Simulation summary

Al2MgSe4 (I-4, tetragonal)
functional: r²SCAN+rVV10
formation energy: -1.15 eV atom⁻¹

In3AlSb4 (P-43m)
functional: r²SCAN+rVV10
formation energy: -0.01 eV atom⁻¹

Mg5O6Zn (C2/m, monoclinic)
functional: r²SCAN
formation energy: -2.73 eV atom⁻¹

MnPaSi (Pnma, orthorhombic)
functional: r²SCAN
formation energy: -0.47 eV atom⁻¹

FeMo3S4 (P-1, triclinic)
functional: r²SCAN
formation energy: -0.71 eV atom⁻¹

CrB-type GaSc
functional: r²SCAN
formation energy: -0.68 eV atom⁻¹

BaMg2O3 (Immm, orthorhombic)
functional: r²SCAN
formation energy: -2.85 eV atom⁻¹

HfN2Ti2 (Immm, orthorhombic)
functional: r²SCAN
formation energy: -1.68 eV atom⁻¹

CoHfSn (P-62m, hexagonal)
functional: r²SCAN
formation energy: -0.38 eV atom⁻¹

diamond cubic Si (Fd-3m)
functional: HSE
formation energy: 0.00 eV atom⁻¹

rock-salt RbBr (Fm-3m)
functional: r²SCAN
formation energy: -1.99 eV atom⁻¹
measured: formation enthalpy -389.2 kJ/mol (298 K)

O2Sr (I4/mmm, tetragonal)
functional: r²SCAN
formation energy: -2.09 eV atom⁻¹
measured: formation enthalpy -2.214 eV/atom (tetragonal, 298 K)